Simulation summary

the reaction Ru(C2H5)Cp(CO)2* → Ru(C2H5)(CO)2* + (Cp)* on Ru(10-15) precovered with 1.8 (Cp) per nm², 1.69 nm² cell by r2SCAN+rVV10//rev-vdW-DF2 (remark: the same calculation in rev-vdW-DF2 missed its lab check on clean surfaces' barriers; the barrier may be far too high, as the path may not begin at the reactant's lowest pose; DFT didn't follow the whole path) -> activation energy (E$_{a}$) relative to the adsorbed reactant state 1.16 eV, transition-state energy referenced to the vapor-phase reactant -2.39 eV
AsH$_{2}$(NiPr$_{2}$) → AsH(NiPr$_{2}$) + H (gas phase) by ωB97M-V//ωB97X-D3(BJ) (remark: not checked against measurements) -> BDE at 0 K 2.75 eV
4H-SiC [P63mc], Si on C's site next to a vacancy of C, in its lowest form at each charge by DD-r2SCAN (remark: not checked against measurements) -> min eig(P$_{ij}$), elastic dipole tensor, q = +1, E$_{F}$ − E$_{VBM}$ = 0 (positive for expansion) 8.5 eV, elastic dipole tensor, middle principal component, q = +1, E$_{F}$ at VBM, positive if the defect expands the lattice 20.0 eV, largest principal elastic dipole component, q = +1, Fermi level referenced to and set at the VBM (positive sign for lattice dilation) 30.1 eV
slab of Si$_{0.5}$Ge$_{0.5}$(100)-(2×1) with one H at each end of every surface dimer, recoil ejection of Si from the surface, kick along the outward normal to the Si atom, which has 3 Si-Ge and 1 Si-Si bonds to the surface and lies 2.69 Å below the highest atom, 1.22 nm² cell at 0 K by HSE06 on r2SCAN geometries (remark: not checked against measurements) -> frozen-geometry removal energy E$_{rem}$ of neutral Si 8.69 eV
baddeleyite-type HfO$_{2}$, Ca$_\text{Hf}$ center, charge -1, spin 1/2, about C1 symmetry, nucleus: O with 2 Hf at 2.09 to 2.20 Å and 1 Ca at 2.28 Å, with the most spin by PBEsol on HSE06 geometries (remark: this charge is never the stable one) -> isotropic ¹⁷O hyperfine constant A$_{iso}$ -18.4 MHz, electron–nuclear dipolar coupling constant T for ¹⁷O (A∥ = A$_{iso}$ + 2T) -78.4 MHz, quadrupolar coupling constant χ of oxygen-17 -8.93 MHz, local spin population from Voronoi analysis 0.540 electrons
Ta in fcc Rh (at the Σ7 (321)[$\bar{1}$11] STGB), solute concentration per unit boundary area: 1.23 nm⁻² by PBEsol (remark: the same calculation in r2SCAN missed its lab check) -> solute segregation energy from its most stable site in bulk Rh to the most favourable segregation site (negative for exothermic segregation) -0.12 eV
clean Mo(110), C atom (bonded to 2 H and 2 C) of intact adsorbed CpH, adsorbed at an areal density of 0.89/nm² by RPBE ΔSCF on r2SCAN+rVV10 geometries (remark: not checked against measurements) -> core-level C 1s binding-energy shift (relative to C bonded to 2 H and 2 C in gaseous CpH, after adding the adsorbate-free surface's work function) -1.58 eV
adsorbate-free α-Al$_{2}$O$_{3}$(0001), reaction Al(SCH3)2* + CH3SH(g) → Al(SCH3)3* + H* (on O) at a top Al atom (originally bonded to 3 O), 1.37 nm² surface cell by RPBE//r2SCAN+rVV10 (remark: not checked against measurements) -> reaction energy of the ligand's uptake -1.70 eV
Al vacancy near the interface of Al$_{0.25}$Ga$_{0.75}$N strained in-plane to the GaN(0001) lattice, 4.2 Å from interface 1 toward the Al$_{0.25}$Ga$_{0.75}$N interior, Ga-face ((0001)) GaN abutting Al$_{0.25}$Ga$_{0.75}$N, 4 N neighbour shell by HSE06 (remark: one site in one model; a metastable level; the defect moves or rebonds away from this site; a broken-symmetry spin state; this method missed its lab check; includes rebonding) -> position of the vertical +2 → +1 level above the top of the valence band of GaN 2.03 eV, reorganization energy in the final charge state, q = +2 → +1 0.96 eV, mass-weighted distortion ΔQ (+2/+1) 12.1 amu^½ Å
1T-HfS$_{2}$ [#164], Cl$_\text{i}$ center, chemical potentials referenced to the elemental phases by HSE06 (remark: a lower state may be missing; the guest may have taken a host atom's site; not checked against measurements) -> energy of formation for net charge +1 with the electron chemical potential at the VBM 0.07 eV
vitreous Al$_{2}$SiO$_{5}$, reaction Al-O + NH3 → Al-NH2 + H-O of one molecule with one Al-O bond, at one 1.72 Å bond picked for a low transition state and for a low product, with the attacked Al bonded to 4 O, and the leaving O to 2 Al at an angle of 169° to the bond, before the molecule comes by r2SCAN+rVV10 (remark: a learned potential made the glass) -> q$_{Bader}$(attacked Al) 2.50 e, AIM charge on the departing oxygen atom -1.63 e
HfZrO4 [Pc], Sr on Hf's site next to Ta on Hf's site, polar orthorhombic phase, Hf and Zr in alternate (001) planes, charge -2, spin 1/2, about C1 symmetry, nucleus: O with 1 Ta at 2.04 Å, 1 Zr at 2.13 Å and 1 Hf at 2.14 Å, 2.04 Å from the atom with the most spin by HSE06 -> ¹⁷O HFC principal value A$_{ii}$ (lowest in magnitude) -3.72 MHz, intermediate-magnitude principal value of the ¹⁷O hyperfine tensor 7.00 MHz, largest-magnitude principal value of the ¹⁷O hyperfine tensor 8.49 MHz, A$_{iso}$^core(¹⁷O) 1.11 MHz
Ga vacancy-H complex in the near-interface region of Al$_{2}$SiO$_{5}$ on (0001) GaN, 3.5 Å deep in GaN, interface 1, Ga-face (0001) GaN/Al$_{2}$SiO$_{5}$ by r2SCAN (remark: one site in one model; not checked against measurements) -> binding energy (positive if bound) relative to interstitial H 5.1 Å into the GaN, Fermi level at the CBM of GaN 4.10 eV
w-Al$_{0.67}$Sc$_{0.33}$N(0001) capacitor (Pt(111) electrodes, shorted, V = 0), thickness 8 cation planes, zigzag-ordered alloy, fcc Pt electrode strained to the film, abrupt single-domain model, top-interface electrode layer adjacent to the film made entirely of Nb, polarization oriented toward the top interface by TASK on r2SCAN+rVV10 geometries (remark: not checked against measurements; an electrode reconstructed) -> top-interface electron Schottky barrier shift with respect to the unmodified interface -0.68 eV
polar orthorhombic (Pca21) ZrO2 with Si on 3.12% of the cation sites and Ti on 3.12% of the cation sites, stress-free, one quasi-random Zr30SiTiO64 cell by r2SCAN+rVV10 (remark: the polar phase is strongly distorted) -> mean Si charge state from Bader partitioning, positive for electron loss 3.30 e, mean Zr charge state from Bader partitioning, positive for electron loss 2.69 e, mean Ti charge state from Bader partitioning, positive for electron loss 2.36 e, mean O charge state from Bader partitioning, positive for electron loss -1.35 e
As1 Ga1, Mg$_\text{Ga}$-Vac$_\text{As}$, lowest-energy structure taken separately for each charge by HSE06 -> acceptor level (−1/0) above E$_{v}$ 1.07 eV, pressure coefficient of the (0/-1) transition level relative to the valence band maximum -54 meV/GPa, pressure coefficient of E$_{C}$ − ε(0/-1) 171 meV/GPa
Si, C$_\text{Si}$-N$_\text{i}$, net spin moment: 1 μB for charge 0, 0 μB for charge -1 by r2SCAN (remark: such values missed their lab check) -> relaxation energy in charge state 0, from the equilibrium geometry of charge state -1 0.15 eV, HR factor, q = 0, starting at the q = -1 geometry 5.0, effective harmonic phonon energy of the q = 0 potential energy curve in the 0/-1 configuration coordinate diagram 29 meV, relaxation energy in charge state -1, from the equilibrium geometry of charge state 0 0.12 eV, HR factor, q = -1, starting at the q = 0 geometry 4.1, effective harmonic phonon energy of the q = -1 potential energy curve in the 0/-1 configuration coordinate diagram 30 meV
In1 Sb1 [#216], (111)[$\bar{1}$$\bar{1}$2] shear loading, all other σ$_{ij}$ = 0 by r2SCAN -> change in volume when sheared to 21% strain -0.5 %, change in volume when sheared to 24.5% strain -0.7 %, change in volume when sheared to 28% strain -1.0 %, change in volume when sheared to 31.5% strain -1.3 %, change in volume when sheared to 35% strain -1.9 %
HCHO* dissociation to CH$_{2}$* and O* on Ir(111) with 1.9 preadsorbed methylcyclopentadienyl groups per nm², surface cell area 1.61 nm² by harmonic transition-state theory on optB88-vdW//rev-vdW-DF2 (remark: the same calculation in rev-vdW-DF2 missed its lab check on clean surfaces' barriers; any barrier to entering the layer is left out) -> base-10 logarithm of the reaction probability per incident gas molecule at 300 °C, if not blocked by the layer -4.4
the second transition state in the aqueous cleavage of the Si-Si bond of SiF3-SiF3 (a cluster model of silicon) by water, 3 further explicit waters, in pure water, associative path; at this point: Si-O breaks and H transfer by B3LYP-D4/C-PCM -> internuclear distance of the scissile Si–Si bond to the leaving group 2.335 Å, magnitude of the imaginary vibrational frequency 70 cm^-1
adsorbed Re monomer on clean TaN(100) (cubic, distorted), unreacted adsorbed state by RPBE (remark: the same calculation in r2SCAN+rVV10 missed its lab check; rests on an intact structure that is metastable against reacting with the surface; a soft, vacancy-free slab, unlike the real crystal) -> adatom binding energy E$_{b}$, free-atom reference (positive = bound) 3.51 eV
perovskite SrZrO3 with 1 In for Zr and 1 F for O in 8 formula units, lowest arrangement found, stress-free, space group P1, pseudocubic axes a ≤ b ≤ c by PBEsol (remark: the same calculation in r2SCAN+rVV10 missed its lab check; the cell is polar, so this may be a frozen ferroelectric's response) -> frequency of the soft mode polarized along a 199 cm^-1, soft-mode frequency along the b axis 208 cm^-1, soft-mode wavenumber along c 112 cm^-1, fraction of the a-axis ionic permittivity due to the soft mode 0.11, soft-mode fraction of the ionic dielectric constant along b 0.17, ratio of the soft-mode dielectric strength to the ionic permittivity along c 0.18
step Al(N(CH$_{3}$)$_{2}$)3* ⟶ Al(N(CH$_{3}$)$_{2}$)2* + N(CH$_{3}$)$_{2}$* over Al/Sc-terminated Al$_{3}$Sc(111) bearing 7.9 × 10¹⁴ Br atoms cm⁻², surface cell area 2.03 nm² by optB88-vdW//rev-vdW-DF2 (remark: the same calculation in rev-vdW-DF2 missed its lab check on clean surfaces' barriers; the surface itself rearranges; the layer rearranges into a higher form than its reference, and a lower one may exist; only an estimate, as no saddle converged; it binds differently on the clean surface) -> ΔE$_{TS}$ relative to the clean surface (gas-phase reference for both) 2.69 eV
α-quartz SiO2 [P3221], Al on Si's site next to Sn on Si's site, charge 0, spin 1/2, about C1 symmetry, nucleus: Si with 4 O at 1.60 to 1.62 Å, 4.62 Å from the atom with the most spin by HSE06 (remark: HSE06, which gave the structure, may spread the hole too far) -> local spin population from Voronoi analysis 0.000 electrons
TiB2 [P6/mmm], Be on B's site by optB86b-vdW on r2SCAN geometries (remark: not checked against measurements; may not be converged with the cell's size) -> dissolution energy of Be with elemental bulk Be and B as reference states 1.32 eV
attack of F⁻(aq) that cleaves the Ga–O linkage in Ga(OH)$_{2}$(H$_{2}$O)–OSi(OH)$_{3}$ (a molecular model of gallium silicate), 1 M etchant, 3 extra explicit solvent waters, competing path to the lowest found, bond from metal to incoming group forms first by ωB97M-V/SMD//B3LYP-D4 (remark: this method missed its lab check; the metal has fewer neighbors than in many solids, so may react far more easily than its film; the metal may hold too few waters; ωB97M-V's barriers on metals are below measured ones; forms with a further bridge, which can be much lower, were left out) -> Gibbs free energy barrier at 25 °C (largest rise from the reactants or any preceding minimum) 55.2 kJ mol⁻¹
a single Cu adatom at a B step (with a triangular microfacet) of Zr(0001) by PBEsol -> energy change for attachment to the step from the lower terrace, relative to the terrace site -0.453 eV
bixbyite In$_{2}$O$_{3}$ [#206], Ga$_\text{In}$-W$_\text{In}$, q = +3, 6-fold coordinated In site, host In–O bond lengths 2.13–2.23 Å by r2SCAN (remark: such values missed their lab check, which had only other elements) -> In 3d E$_{B}$(defective) − E$_{B}$(pristine) in the initial-state picture for an atom 2.9 Å from the defect centre 1.24 eV, In 3d E$_{B}$(defective) − E$_{B}$(pristine) in the initial-state picture for an atom 3.1 Å from the defect centre 1.24 eV, In 3d E$_{B}$(defective) − E$_{B}$(pristine) in the initial-state picture for an atom 4.4 Å from the defect centre 0.77 eV, In 3d E$_{B}$(defective) − E$_{B}$(pristine) in the initial-state picture for an atom 4.5 Å from the defect centre 0.86 eV, In 3d E$_{B}$(defective) − E$_{B}$(pristine) in the initial-state picture for an atom 4.9 Å from the defect centre 0.67 eV
Y [#194], cleavage along the (10$\bar{1}$0) plane by r2SCAN (remark: this method missed its lab check; a lower, probably false magnetic state was set aside; leaves out plastic flow and lattice trapping) -> mode I critical stress intensity factor from the Griffith criterion, minimized over crack-front directions 0.372 MPa m^0.5, maximum Griffith mode-I fracture toughness over crack-front directions 0.375 MPa m^0.5
a-InGaZnO$_{4}$ (6.9 OH/nm²), N atom (in C6H18N3Ta; bonded to 2 C and Ta; N-C 1.45 Å, N-Ta 1.99 Å; one of 2 alike) of the adsorbed product of the step O-H* + O-Ta(NMe2)4* → (O)2Ta(NMe2)3* + HNMe2 (earlier: Ta(NMe2)5 binds at O-H and loses NMe2 as HNMe2), adsorbed at an areal density of 0.86/nm² by r2SCAN+rVV10 (remark: one small patch, and a learned potential made the glass; the surface is metastable, as it has a lower form; the product may have lower forms) -> vertical offset Δz from the highest non-H atom of the pre-adsorption surface 2.0 Å
tetragonal SrTiO$_{3}$ [#140], Ru$_\text{Ti}$ center, charge 0, spin 1, about C1 symmetry, nucleus: Ru with 6 O at 1.90 to 2.01 Å, part of the defect and with the most spin by PBEsol on HSE06 geometries (remark: not checked against measurements; some of the distortion may be the host's own) -> ¹⁰¹Ru nuclear quadrupole coupling constant e²qQ/h 75.2 MHz
pre-reactive complex for gas-phase ligand exchange between Hf(CH$_{3}$)$_{3}$I and Al(CH$_{3}$)$_{3}$ to form Hf(CH$_{3}$)$_{4}$ and Al(CH$_{3}$)$_{2}$I, multiplicity = 1 by ωB97X-D3(BJ) -> d(Al–I) for the bond formed by the reaction 4.70 Å, bond order (Mayer) of the Al–I bond formed on going from reactants to products 0.00